Simulation summary

DFT-PBE run on AlCo, (110) surface slab, around 8 angstroms thick, outermost aluminum swapped out for platinum finished: density of states within about 0.2 eV of the Fermi energy = 1.234 states/eV per atom, spin polarization P close to the Fermi level = -63.43 %, maximum site-projected spin moment = 1.775 μB
DFT (LDA) run on TiSn3Se8 in P2/m, sheet, 1 layer (remark: doubtful) finished: density of states within about 0.2 eV of the Fermi energy = 0.290 states/eV per atom
DFT-PBEsol run on C11b MoSi2, (001) facet, 3.9 Å slab finished: density of states within about 0.2 eV of the Fermi energy = 1.258 states/eV per atom
DFT-PBEsol run on hexagonal TaC in P6_3mc, (11-20) facet, 5.1 Å slab (remark: doubtful: the average over energy may be far from the value at the Fermi level itself, and can even change the other way) finished: density of states within about 0.2 eV of the Fermi energy = 0.384 states/eV per atom